First-principles data

| Crystal | Space group | Theory | Remark | Result |
|---|---|---|---|---|
| CaPt3Si2 | C2/m | r2SCAN | - | spectral extent of optical hyperbolicity 0.00 eV; ⟨ε2^inter⟩ (800–2500 nm) 41 |
| orthorhombic Ba2YMnS5 | #36 | r2SCAN+rVV10 | - | hole effective mass along a 2.5 m_e; mh* along b 8.9 m_e; c-axis hole mass mh,c 17 m_e |
| monoclinic Ca2AgScTe4 | #10 | r2SCAN+rVV10 | - | atomic volume 29.0 Å³/atom |
| orthorhombic CsSbTeO6 | #74 | r2SCAN | - | average Bader volume per Cs atom 33.5 Å³; average Bader volume per Sb atom 8.7 Å³; average Bader volume per Te atom 8.3 Å³; average Bader volume per O atom 13.9 Å³ |
| orthorhombic Sr2InAlS5 | #36 | HSE06 | - | calculated smallest direct gap 3.02 eV; calculated Eg^SOC 3.01 eV |
| spinel Yb2CdSe4 | - | HSE06 | - | highest Yb on-site moment magnitude within atom-centered spheres 0.97 μB |
| rhombohedral CaLa3Ir8 | #160 | r2SCAN | - | reflectance at 450 nm 57 %; reflectance at 550 nm 68 %; reflectance at 633 nm 69 %; reflectance at 650 nm 69 % |
| rhombohedral CaMn4O8 | #166 | r2SCAN+U | - | Ca 3d PDOS at EF (states/eV/Ca atom) 0.032; Mn 3d PDOS at EF (states/eV/Mn atom) 0.31; O 2p PDOS at EF (states/eV/O atom) 0.11 |
| Ni8Pt2Ge | C2/m | r2SCAN | - | average Bader volume per Ni atom 10.4 Å³; average Bader volume per Pt atom 16.2 Å³; average Bader volume per Ge atom 12.6 Å³ |
| orthorhombic Ti2TaAl3 | #65 | r2SCAN | - | absolute value of the nuclear quadrupole coupling constant of tantalum 928 MHz; highest nuclear quadrupole resonance frequency of tantalum 199 MHz |
| orthorhombic MgZr2In5 | #55 | r2SCAN | - | elastic stiffness C44 43.1 GPa; elastic stiffness C55 42.0 GPa; elastic stiffness C66 36.5 GPa |
| rhombohedral CuMnF6 | #148 | r2SCAN+U | - | dNN(Mn–F) 1.82 Å; dNN(Cu–F) 1.99 Å |
| monoclinic CuPSe4 | #15 | r2SCAN+rVV10 shifted to the HSE06 gap | - | refractive index at 589 nm at 24° to the c axis 2.77; n (E ∥ b, λ = 589 nm) 3.05; refractive index at 589 nm for light polarized at 40° to a 4.24 |
| Na2Tm2B2TeO10 | P21/c | r2SCAN | - | hole eff. mass (3° from a) 5.6 m_e; mh* along b 32 m_e; effective hole mass along a direction tilted 3° from the normal to the a–b plane 47 m_e |
| tetragonal V4FePt5 | #123 | r2SCAN | - | mean atoms-in-molecules (AIM) charge on V 1.12 e; mean atoms-in-molecules (AIM) charge on Fe 0.69 e; mean atoms-in-molecules (AIM) charge on Pt -1.03 e |
| monoclinic K2CeSnSe4 | #10 | r2SCAN+rVV10 | - | Ce spin moment magnitude (with SOC) 0.00 μB |
| BiZnF6 | R-3 | r2SCAN | - | atomic volume 15.4 Å³/atom |
| monoclinic C14H18I2N2 | #14 | r2SCAN+rVV10 | - | number of electrons in occupied 2p states per C atom 2.7; occupied C 2p band center relative to the valence band maximum -5.69 eV; number of electrons in occupied 1s states per H atom 0.7; occupied H 1s band center relative to the valence band maximum -6.10 eV; number of electrons in occupied 2p states per N atom 2.6; occupied N 2p band center relative to the valence band maximum -6.69 eV |
| tetragonal ZrPd12Bi3 | #123 | r2SCAN | - | average Bader volume per Zr atom 12.4 Å³; average Bader volume per Pd atom 16.8 Å³; average Bader volume per Bi atom 19.0 Å³ |
| tetragonal LaScRu | #129 | r2SCAN | - | CIELAB lightness L* 78; colour parameter a* 0.00; b* coordinate in CIELAB colour space 2; CIELAB chroma 2 |
| monoclinic CsCu3MnSe4 | #11 | r2SCAN | - | mean atoms-in-molecules (AIM) charge on Cs 0.83 e; mean atoms-in-molecules (AIM) charge on Cu 0.41 e; mean atoms-in-molecules (AIM) charge on Mn 1.04 e; mean atoms-in-molecules (AIM) charge on Se -0.78 e |
| tetragonal Sc4Pd5Ag | #123 | r2SCAN | - | elastic stiffness C11 157 GPa; elastic stiffness C12 112 GPa; elastic stiffness C13 115 GPa; elastic stiffness C33 114 GPa; elastic stiffness C44 48.0 GPa; elastic stiffness C66 58.9 GPa |
| hexagonal Hf6NbSn2 | #189 | r2SCAN | - | number of electrons in occupied 5p states per Sn atom 3.1; barycentre of the filled part of the Sn 5p band referenced to the Fermi energy -2.99 eV |
| trigonal Ti3SnCN | #164 | r2SCAN | metallic, and in good metals electrons carry most of the heat | bulk-to-shear modulus ratio 1.62; speed of sound (longitudinal) 7.18 km/s; transverse sound velocity 4.18 km/s; average sound speed v_avg 4.64 km/s; θD 588 K; κL,min 1.6 W/(m·K) |
| tetragonal RbMg4Bi2As | #123 | r2SCAN+rVV10 | - | electric field gradient (EFG) Vzz at rubidium nuclei -0.47 ×10²¹ V/m²; Rb quadrupolar asymmetry parameter ηQ 0.00; absolute value of the nuclear quadrupole coupling constant of rubidium 1.53 MHz; highest nuclear quadrupole resonance frequency of rubidium 0.766 MHz; electric field gradient (EFG) Vzz at magnesium nuclei -1.65 ×10²¹ V/m²; Mg quadrupolar asymmetry parameter ηQ 0.24 |
| monoclinic ZnBe2F6 | #15 | r2SCAN | - | r²SCAN energy gap without spin-orbit interaction 6.70 eV |
| orthorhombic Sc6CoZn5 | #65 | r2SCAN | metallic, and in good metals electrons carry most of the heat | bulk-to-shear modulus ratio 1.62; speed of sound (longitudinal) 5.50 km/s; transverse sound velocity 3.20 km/s; average sound speed v_avg 3.55 km/s; θD 403 K; κL,min 0.96 W/(m·K) |
| tetragonal AgBS2O8 | #130 | r2SCAN | - | energy spacing of the two uppermost valence bands 0.00 eV |
| cubic CaAg2In | #225 | r2SCAN | - | atomic volume 21.5 Å³/atom |
| Ba2NiRuGa6 | R-3m | r2SCAN | - | atomic volume 21.4 Å³/atom |
| tetragonal BaZn2GaAl | #107 | r2SCAN | - | imaginary part of the interband dielectric function at 0.5 eV 41; imaginary part of the interband dielectric function at 0.75 eV 22; imaginary part of the interband dielectric function at 1 eV 18; imaginary part of the interband dielectric function at 1.25 eV 19; imaginary part of the interband dielectric function at 1.5 eV 14; imaginary part of the interband dielectric function at 2 eV 20 |
| Sc9In2Al | P4/mmm | r2SCAN | - | dNN(Sc–Al) 3.14 Å; NN Sc–Sc separation 3.14 Å; dNN(Sc–In) 3.18 Å |